Calculated properties

DFT-HSE06 predicts that Cu2InBSe4 in I-4 has a calculated E_g^dir of 1.72 eV and a calculated E_g^SOC of 1.66 eV. r2SCAN+rVV10 predicts that Sr2PtAl in R3m, No. 160 has a Re(ε) at 633 nm of -6.0 and an imaginary permittivity ε″ at 633 nm of 7.1. r2SCAN+rVV10 predicts that Sr3BiSe4 in I4/mmm, No. 139 has an avg. Bader charge (Sr) of 1.51 e, an avg. Bader charge (Bi) of 0.70 e and an avg. Bader charge (Se) of -1.31 e. DFT-HSE06 predicts that CrFeRu2 in Amm2 has a calculated E_g of 0.00 eV. r2SCAN+U predicts that SrMnO4 (strontium manganate(VI)) in P21/c, No. 14 has a mean atomic volume of 14.2 Å3/atom. DFT-r2SCAN predicts that Hf5TaRu6 in Immm, No. 71 has a Re(ε) at 633 nm of 9.6 and an imaginary permittivity ε″ at 633 nm of 23. DFT-r2SCAN gives Sr2AuGaN in P21/m, No. 11 a shortest Ga–N distance of 1.87 Å, a shortest Sr–N distance of 2.55 Å and a shortest Au–Ga distance of 2.58 Å. DFT-r2SCAN predicts that BaSn4(PO4)6 in R-3, No. 148 has a bulk modulus B_0 of 68 GPa.